Calculated properties

At the MS1 level, Mg₄MnNi₇ in C222₁, #20 (middle pair) (remark: doubtful: it includes the strain energy of another functional's geometry) shows an interaction energy of the pair (negative for attraction) of 0.092 eV. According to r²SCAN+rVV10+SOC, As₂Ga₅P₂Sb₂Sn in Cm, #8 (middle pair) (remark: doubtful: it includes the strain energy of another functional's geometry) has an interaction energy of the pair (negative for attraction) of -0.028 eV. At the HSE06 level, Ag₄GaMg₄Zn₇ in C2, #5 (far pair) (remark: doubtful: it includes the strain energy of another functional's geometry) shows an interaction energy of the pair (negative for attraction) of 0.032 eV. According to optB88-vdW, As₁₄Au₂Te₁₉ in P1, #1 (middle pair) (remark: doubtful: it includes the strain energy of another functional's geometry) has an interaction energy of the pair (negative for attraction) of -0.325 eV. At the r2SCAN level, As₃Bi₂Ga₁₂In₆Sb₁₃ in P31m, #157 (middle pair) (remark: doubtful: the reference from which the result counts may be unsound) shows an interaction energy of the pair (negative for attraction) of -0.064 eV. At the rigid-ion Morse (force field) level, BaO₈Sr₅Ti in P4/mmm, #123 (middle pair) shows an interaction energy of the pair (negative for attraction) of 0.069 eV. At the OFR2 level, CdSe₁₂Ta₅ in Cm, #8 (middle pair) (remark: doubtful: it includes the strain energy of another functional's geometry) shows an interaction energy of the pair (negative for attraction) of -0.244 eV. According to PET-OMAD-S (machine-learned potential), Ni₄ScTi₇ in Cm, #8 (close pair) has an interaction energy of the pair (negative for attraction) of -0.435 eV. According to PBE0-1/3, Cd₉Se₈Sn in Cm, #8 (middle pair) (remark: doubtful: it includes the strain energy of another functional's geometry) has an interaction energy of the pair (negative for attraction) of -0.461 eV. At the PET-OMat-S (machine-learned potential) level, Nb2PtRh5 in Fmm2 (close pair) shows an interaction energy of the pair (negative for attraction) of 0.049 eV. According to PET-OMat-S (machine-learned potential), C₅K₃Pd₃Rb₃Si in P31m, #157 (close pair) has an interaction energy of the pair (negative for attraction) of -0.699 eV. At the r2SCAN level, AsB₂₄C₅ in Cm, #8 (far pair) shows an interaction energy of the pair (negative for attraction) of -0.475 eV. At the PET-OMAD-S (machine-learned potential) level, Ge₂₃Se in P1, #1 (middle pair) (remark: doubtful: the cells may differ in a second way, such as a distortion that only some of them made, so their differences needn't come from the stated change) shows an interaction energy of the pair (negative for attraction) of 0.170 eV. At the r2SCAN level, Ag₂Cd₄ClS₇Tl₂ in Cm, #8 (close pair) (remark: doubtful) shows an interaction energy of the pair (negative for attraction) of -0.806 eV. According to r2SCAN, CaPd₇Ta₈ in Cm, #8 (close pair) has an interaction energy of the pair (negative for attraction) of -0.351 eV. At the vdW-DF-cx level, H4Mn2P2SO9 in P1 (middle pair) (remark: not the ground state; doubtful: it includes the strain energy of another functional's geometry) shows an interaction energy of the pair (negative for attraction) of 0.584 eV. According to optPBE-vdW, HgIn₉Ti₄ in Pm, #6 (middle pair) (remark: doubtful: it includes the strain energy of another functional's geometry) has an interaction energy of the pair (negative for attraction) of -0.019 eV. At the PET-MAD-S 1.6 (machine-learned potential) level, Ag₄Sr₉YZn₂ in Cm, #8 (middle pair) (remark: doubtful: the cell, or its vacuum, may be too small for this result) shows an interaction energy of the pair (negative for attraction) of 0.081 eV. According to r²SCAN+D3(BJ), Ga₅NbSe₉ in P1, #1 (close pair) (remark: doubtful: it includes the strain energy of another functional's geometry) has an interaction energy of the pair (negative for attraction) of -0.723 eV. At the r2SCAN level, Al₇C₄GeO₄ in Cm, #8 (close pair) (remark: doubtful) shows an interaction energy of the pair (negative for attraction) of -0.831 eV. According to HSE06, CoNi6Ge in P-6m2 (middle pair) (remark: doubtful: it includes the strain energy of another functional's geometry) has an interaction energy of the pair (negative for attraction) of 0.419 eV. According to r2SCAN, FeRu₈Sc₆Sn₃ in Cm, #8 (close pair) (remark: doubtful: the reference from which the result counts may be unsound) has an interaction energy of the pair (negative for attraction) of 0.140 eV. According to PET-OMat-S (machine-learned potential), IMg₂Pb₄Se₅ in P2/m, #10 (close pair) (remark: doubtful: the cells may differ in a second way, such as a distortion that only some of them made, so their differences needn't come from the stated change) has an interaction energy of the pair (negative for attraction) of 0.188 eV. At the r2SCAN level, Al₁₃Ge₂P₁₀Sb₅ in P1, #1 (close pair) (remark: doubtful: the reference from which the result counts may be unsound) shows an interaction energy of the pair (negative for attraction) of 0.262 eV.